DFT results

r²SCAN+rVV10 run on PdPtSe4 (palladium platinum selenide) (No. 10) finished: interband ε2 (3 eV) = 13, interband ε2 (5 eV) = 4.2
DFT (r2SCAN) run on intermetallic TiNi2Rh (No. 123) finished: formation energy = -0.6 eV per atom
r²SCAN shifted to the HSE06 gap run on ordered In0.5Ga0.5AlS3 (No. 15) finished: refractive index at 589 nm (along b) = 2.32, refractive index at 589 nm (at 47° from c) = 2.43, refractive index at 589 nm (at 21° from a) = 2.47
DFT (r2SCAN) run on Ca2Ni6BP (R-3m) finished: reflectance (450 nm) = 48 %, reflectance (550 nm) = 54 %, reflectance (633 nm) = 56 %, reflectance (650 nm) = 57 %
DFT (r2SCAN) run on intermetallic Ti3CrRh2 (No. 65) finished: shear modulus = 85.2 GPa, Young's modulus = 224 GPa, Poisson ratio = 0.31, density = 7.79 g/cm³, hydrostatic bulk modulus = 201 GPa, universal anisotropy index = 0.34
DFT (r2SCAN) run on Mn2CrGeS6 (No. 146) finished: volume = 18 Å³ per atom
DFT (r2SCAN) run on Rh3Sb2As2 (P21/c) finished: electrons per atom (filled shells, Rh 4d) = 8.3, band centre from the Fermi level (filled shells, Rh 4d) = -3.27 eV, electrons per atom (filled shells, Sb 5s) = 1.7, band centre from the Fermi level (filled shells, Sb 5s) = -9.86 eV, electrons per atom (filled shells, Sb 5p) = 3.1, band centre from the Fermi level (filled shells, Sb 5p) = -3.79 eV
DFT (r2SCAN) run on intermetallic YMgIrPd (No. 216) finished: mean Bader basin volume (Y) = 13.5 Å³, mean Bader basin volume (Mg) = 5.8 Å³, mean Bader basin volume (Ir) = 29.6 Å³, mean Bader basin volume (Pd) = 23.5 Å³